Calculations on an S atom (in C2H5S; bonded to C, and to 2 Cu of the surface) of the adsorbed product of the step EtSH → SEt* + H* (EtSH dissociates at a bond to H) on adsorbate-free Cu (111) facet (adsorbed at an areal density of 1.14/nm²) with r2SCAN+rVV10 (remark: the product may have lower forms) yield a S-C bond distance of 1.86 Å, a shortest S–Cu bond length to the surface of 2.24 Å, a max. S-Cu bond length (adsorbate-substrate) of 2.25 Å and a vertical position with respect to the top non-H surface atom prior to adsorption of 1.9 Å.

With r2SCAN+rVV10, we obtain for an S atom (in CH3S; bonded to C, and to 3 Mo of the surface) of reacted MeSH (split into CH3S (on Mo) and H (on Mo)) on Mo(110), with half a layer of O in threefold hollows (2×1) (coverage 0.89 per nm²) (remark: other products may be lower) a S-C bond distance of 1.83 Å, a shortest S–Mo bond length to the surface of 2.40 Å, a max. S-Mo bond length (adsorbate-substrate) of 2.51 Å and a vertical position with respect to the top non-H surface atom prior to adsorption of 0.7 Å.

Calculations on an S atom (bonded to 2 C, and to Ti of the surface) of intact adsorbed thiophene on clean TiN(100) surface (adsorbed at an areal density of 0.86/nm²) with r2SCAN+rVV10 yield a S-C bond distance of 1.85 Å, a S–Ti(surf) bond length of 2.57 Å and a vertical position with respect to the top non-H surface atom prior to adsorption of 2.3 Å.